At the Boltzmann equation in r2SCAN, with Ba's mass set to 55 level, barium tetratitanate (BaTi4O9) (Pmmn) (temperature: 300, mass of: Ba, mass: 55.0) shows an average lattice thermal conductivity at 300 K (BTE, r2SCAN) with the atomic mass of one element changed of 2.57 W/(m·K), a largest eigenvalue of κ_lat (r2SCAN, phonon BTE, T = 300 K, one element's mass altered) of 3.78 W/(m·K), a r2SCAN BTE phonon thermal conductivity κ_ph in the direction of poorest heat conduction at 300 K, with one element assigned a different mass of 1.79 W/(m·K), a κ_lat anisotropy ratio (max/min) at 300 K from the r2SCAN phonon BTE with mass substitution on a single element of 2.11, an isotopically pure average lattice thermal conductivity at 300 K (r2SCAN, BTE, one element's mass changed) of 2.58 W/(m·K) and a r²SCAN BTE mode-averaged phonon linewidth normalized by frequency at 300 K with mass substitution on one element of 4.17 %.